{"compound": "Ca2AuN", "space_group": "Cmcm", "system": "(110) surface, 10.3 Å film", "method": "r2SCAN", "average nearest-neighbor distance ⟨d_NN⟩ [angstrom]": 2.446, "separation of the film's two opposite outermost atomic planes [angstrom]": 8.966, "minimum interatomic distance [angstrom]": 2.195}
{"compound": "Ag₂Al(001)", "space_group": "#15", "system": "slab thickness = 11.5 Å", "method": "r2SCAN", "average nearest-neighbor distance ⟨d_NN⟩ [angstrom]": 2.791, "separation of the film's two opposite outermost atomic planes [angstrom]": 9.478, "minimum interatomic distance [angstrom]": 2.786}
{"compound": "MoPd₁₂(001)", "space_group": "#204", "system": "slab thickness = 3.7 Å", "method": "r2SCAN", "average nearest-neighbor distance ⟨d_NN⟩ [angstrom]": 2.581, "separation of the film's two opposite outermost atomic planes [angstrom]": 2.657, "minimum interatomic distance [angstrom]": 2.573}
{"compound": "Mg2Zn3SSe4", "space_group": "Cm", "system": "(010) surface, 8.1 Å film", "method": "HSE06", "average nearest-neighbor distance ⟨d_NN⟩ [angstrom]": 2.401, "separation of the film's two opposite outermost atomic planes [angstrom]": 6.637, "minimum interatomic distance [angstrom]": 2.270}
{"compound": "Ag₂Cl₃Rb(100)", "space_group": "#71", "system": "slab thickness = 8.5 Å", "method": "HSE06", "average nearest-neighbor distance ⟨d_NN⟩ [angstrom]": 2.659, "separation of the film's two opposite outermost atomic planes [angstrom]": 6.867, "minimum interatomic distance [angstrom]": 2.503}
{"compound": "Ir₂Ti₂Y(100)", "space_group": "#139", "system": "slab thickness = 8.4 Å", "method": "r2SCAN", "average nearest-neighbor distance ⟨d_NN⟩ [angstrom]": 2.536, "separation of the film's two opposite outermost atomic planes [angstrom]": 6.348, "minimum interatomic distance [angstrom]": 2.366}
{"compound": "N₄Nb₂WZr(11-20)", "space_group": "#156", "system": "slab thickness = 4.5 Å", "method": "r2SCAN", "average nearest-neighbor distance ⟨d_NN⟩ [angstrom]": 2.020, "separation of the film's two opposite outermost atomic planes [angstrom]": 3.029, "minimum interatomic distance [angstrom]": 1.971}
{"compound": "MoW₈(110)", "space_group": "#139", "system": "slab thickness = 13.4 Å", "method": "r2SCAN", "average nearest-neighbor distance ⟨d_NN⟩ [angstrom]": 2.694, "separation of the film's two opposite outermost atomic planes [angstrom]": 11.04, "minimum interatomic distance [angstrom]": 2.665}
{"compound": "Nb₂Ti(001)", "space_group": "#63", "system": "slab thickness = 4.7 Å", "method": "r2SCAN", "average nearest-neighbor distance ⟨d_NN⟩ [angstrom]": 2.689, "separation of the film's two opposite outermost atomic planes [angstrom]": 2.248, "minimum interatomic distance [angstrom]": 2.672}
{"compound": "Cs2TaI6", "space_group": "Fm-3m", "system": "(111) surface, 6.6 Å film", "method": "r2SCAN", "average nearest-neighbor distance ⟨d_NN⟩ [angstrom]": 3.055, "separation of the film's two opposite outermost atomic planes [angstrom]": 3.256, "minimum interatomic distance [angstrom]": 2.801}
{"compound": "Zr3IrRh2Zn3", "space_group": "P-62m", "system": "(10-10) surface, 6.3 Å film", "method": "r2SCAN", "average nearest-neighbor distance ⟨d_NN⟩ [angstrom]": 2.610, "separation of the film's two opposite outermost atomic planes [angstrom]": 4.492, "minimum interatomic distance [angstrom]": 2.544}
{"compound": "Co₄FeNi₄(001)", "space_group": "#139", "system": "slab thickness = 6.9 Å", "method": "r2SCAN", "average nearest-neighbor distance ⟨d_NN⟩ [angstrom]": 2.429, "separation of the film's two opposite outermost atomic planes [angstrom]": 5.344, "minimum interatomic distance [angstrom]": 2.420}
{"compound": "InPd₃(311)", "space_group": "#221", "system": "slab thickness = 6.0 Å", "method": "r2SCAN", "average nearest-neighbor distance ⟨d_NN⟩ [angstrom]": 2.731, "separation of the film's two opposite outermost atomic planes [angstrom]": 4.706, "minimum interatomic distance [angstrom]": 2.712}
{"compound": "Na₄O₅U(001)", "space_group": "#87", "system": "slab thickness = 4.6 Å", "method": "HSE06", "average nearest-neighbor distance ⟨d_NN⟩ [angstrom]": 2.159, "separation of the film's two opposite outermost atomic planes [angstrom]": 2.443, "minimum interatomic distance [angstrom]": 1.999}
{"compound": "In₅Ni₂Zr(100)", "space_group": "#139", "system": "slab thickness = 8.6 Å", "method": "r2SCAN", "average nearest-neighbor distance ⟨d_NN⟩ [angstrom]": 2.702, "separation of the film's two opposite outermost atomic planes [angstrom]": 7.088, "minimum interatomic distance [angstrom]": 2.495}
{"compound": "BaNiSb(001)", "space_group": "#198", "system": "slab thickness = 3.4 Å", "method": "r2SCAN", "average nearest-neighbor distance ⟨d_NN⟩ [angstrom]": 2.568, "separation of the film's two opposite outermost atomic planes [angstrom]": 2.100, "minimum interatomic distance [angstrom]": 2.407}